Task: estimate the DFT (r2SCAN) result for LiSr3Be3(BO3)3F4 (space group R3m).
Answer: energy above hull (E_hull) 50 meV per atom, cohesive energy 6.05 eV per atom and ρ 3.48 g/cm3

Task: estimate the DFT (r2SCAN) result for Ni5GaAs2 (space group Immm).
Answer: interband part of Im ε(ω) at a photon energy of 3 eV 9.5 and interband part of Im ε(ω) at a photon energy of 5 eV 9.4

Task: estimate the DFT (r2SCAN) result for BaHfIr (space group P4/nmm).
Answer: cell volume per atom 32 A^3/atom

Q: What does r2SCAN+rVV10 give for Rb2MnSiSe4 (space group Fddd)?
A: The Weiss temperature θW is -48 K.

Q: What does DFT (r2SCAN) give for Sr2Cr2OSe2F2 (space group I4/mmm)?
A: The calculated bandgap energy is 0.1 eV.

Task: estimate the r2SCAN+rVV10 result for Na3Ca2UTe6 (space group C2/m).
Answer: cell volume per atom 32 A^3/atom

Q: What does DFT (r2SCAN) give for Mn6CN (space group R-3)?
A: The mean atoms-in-molecules (AIM) charge on Mn is 0.55 e, the mean atoms-in-molecules (AIM) charge on C is -1.65 e and the mean atoms-in-molecules (AIM) charge on N is -1.63 e.

Q: What does DFT (r2SCAN) give for K3DyOs2O9 (space group P-3m1)?
A: The total magnetic moment without the 4f contribution is 0.00 μB per formula unit.

Q: What does DFT (r2SCAN) give for ordered Mg1.5Zn0.5Ag3 (space group P21/m)?
A: The mean Mg Bader volume is 6.2 Å^3, the mean Ag Bader volume is 23.4 Å^3 and the mean Zn Bader volume is 14.4 Å^3.

Q: What does r2SCAN+U give for LiMnTiO4 (space group C2/c)?
A: The mean combined spin moment of each Mn atom and the polarization it induces is 4 μ_B.

Task: estimate the DFT (r2SCAN) result for La2Pd4AlSn (space group P-3m1).
Answer: cell volume per atom 22 A^3/atom

Q: What does r2SCAN+rVV10 give for C20H14ClNO2 (space group P-1)?
A: The valence-band hole effective mass at an angle of 2° to a is 4.0 m0 and the m* of holes at 5° from the c-axis is 23 m0.

Q: What does r2SCAN+rVV10 give for GdPSe3S (space group P-1)?
A: The Vzz(S) is 17.0 ×10²¹ V/m², the asymmetry parameter of the electric field gradient at S is 0.09, the unsigned quadrupole coupling constant (QCC) of S is 28.6 MHz and the highest pure quadrupole resonance frequency of sulfur is 14.3 MHz.

Task: estimate the DFT (r2SCAN) result for LaScGaAl (space group F-43m).
Answer: 4s-projected electron count per Ga site in the occupied bands 1.2, barycentre of the filled part of the Ga 4s band referenced to the Fermi energy -6.16 eV, 4p-projected electron count per Ga site in the occupied bands 2.1, barycentre of the filled part of the Ga 4p band referenced to the Fermi energy -2.13 eV, 3p-projected electron count per Al site in the occupied bands 2.1 and barycentre of the filled part of the Al 3p band referenced to the Fermi energy -2.00 eV

Task: estimate the r2SCAN shifted to the HSE06 gap result for NaCa2ReN4 (space group Pmn21).
Answer: refractive index for 589 nm light polarised parallel to the a-axis 2.32, refractive index nb at 589 nm 2.32 and refractive index n in the crystallographic c direction at λ = 589 nm 2.26

Task: estimate the hybrid DFT (HSE06) result for Ni4TiS4 (space group I-42m).
Answer: maximum absolute local magnetic moment on Ni (atomic-sphere integration) 0.88 μ_B and maximum absolute local magnetic moment on Ti (atomic-sphere integration) 0.13 μ_B